Computed values

When the (310) facet of Cs2Sr2C3O9 (I213, no. 199) is calculated with r²SCAN+rVV10 (remark: may be polar), the E_surf is 0.66 J/m2.
When a neutral O vacancy in SrAl4O7 (C2/c) is calculated with r²SCAN, the change in net spin moment caused by a single vacancy is 0.00 μ_B.